formula, system, functional, remark, result
wet-etch step in which HF in water breaks the Si–Si bond of the SiH3-SiH3 model of silicon, "2 further explicit waters, etchant at 1 mol/L, associative path", r²SCAN-D4/SMD//B3LYP-D4, this method missed its lab check, "Gibbs energy barrier at 25 °C (largest rise from the reactants or any minimum reached first) 109.6 kJ/mol; log10 of the Eyring rate per bond in s⁻¹ (25 °C, 1 mol/L of etchant) -6.4"
reaction in which the F⁻ anion splits the Si–O bond of SiF3–OSn(OH)3 (a cluster model of tin silicate) in water, "3 further explicit waters, etchant at 1 mol/L, associative path", ωB97M-V/C-PCM//B3LYP-D4, "this method missed its lab check; the metal has fewer neighbors than in many solids, so may react far more easily than its film; the metal may hold too few waters; forms with a further bridge, which can be much lower, were left out", "Gibbs energy barrier at 25 °C (largest rise from the reactants or any minimum reached first) 32.4 kJ/mol; log10 of the Eyring rate per bond in s⁻¹ (25 °C, 1 mol/L of etchant) 7.1"
the aqueous cleavage of the Ge-H bond of Ge(SiH3)3-H (a cluster model of SiGe) by water (helped by H3PO4), "3 further explicit waters, etchant at 1 mol/L, direct path with no adduct", LC-ωPBE-D3(BJ)/SMD//B3LYP-D4, this method missed its lab check; ωB97M-V's barriers for Ge and SiGe are far above those from measured etch rates, "Gibbs energy barrier at 25 °C (largest rise from the reactants or any minimum reached first) 152.6 kJ/mol; log10 of the Eyring rate per bond in s⁻¹ (25 °C, 1 mol/L of etchant) -13.9"
reaction in which the F⁻ anion splits the Si–O bond of Si(OH)3–OGa(OH)2(H2O) (a cluster model of gallium silicate) in water, "3 further explicit waters, etchant at 1 mol/L, an alternative to the lowest path found, associative path", r²SCAN-D4/SMD//B3LYP-D4, "this method missed its lab check; the metal has fewer neighbors than in many solids, so may react far more easily than its film; the metal may hold too few waters; forms with a further bridge, which can be much lower, were left out", Gibbs energy barrier at 25 °C (largest rise from the reactants or any minimum reached first) 58.8 kJ/mol
Si–O bond cleavage by aqueous H2F3⁻ at Si(OH)2-O in the Si(OH)2O(SiH2O)2 ring (a cluster model of strained SiO2), "3 further explicit waters, etchant at 1 mol/L, associative path", r²SCAN-D4/SMD//B3LYP-D4, this method missed its lab check, "Gibbs energy barrier at 25 °C (largest rise from the reactants or any minimum reached first) 40.8 kJ/mol; log10 of the Eyring rate per bond in s⁻¹ (25 °C, 1 mol/L of etchant) 5.6"
"aqueous-phase HO2⁻ oxidation of the Si-H bond, with Si(NH2)3-H as a cluster model of hydrogen-rich nitride or polysilazane", "3 further explicit waters, etchant at 1 mol/L, multistep oxidation", r²SCAN-D4/SMD//B3LYP-D4, this method missed its lab check, "Gibbs energy barrier at 25 °C (largest rise from the reactants or any minimum reached first) 40.7 kJ/mol; log10 of the Eyring rate per bond in s⁻¹ (25 °C, 1 mol/L of etchant) 5.7"
"aqueous cleavage of the Si-O bond of Si-OH at a corner of the cage Si4O6, whose other corners bear H (a cluster model of SiO2) by OH⁻", "3 further explicit waters, etchant at 1 mol/L, an alternative to the lowest path found, associative path", LC-ωPBE-D3(BJ)/SMD//B3LYP-D4, this method missed its lab check, Gibbs energy barrier at 25 °C (largest rise from the reactants or any minimum reached first) 62.6 kJ/mol
Ge-Si bond-breaking step in wet etching of SiGe (modeled by the Ge(OH)F2-SiH3 cluster) by liquid water, "3 further explicit waters, in pure water, an alternative to the lowest path found, associative path", r²SCAN-D4/SMD//B3LYP-D4, "this method missed its lab check; rough, as a constrained structure stands in for a saddle; ωB97M-V's barriers for Ge and SiGe are far above those from measured etch rates", Gibbs energy barrier at 25 °C (largest rise from the reactants or any minimum reached first) 177.8 kJ/mol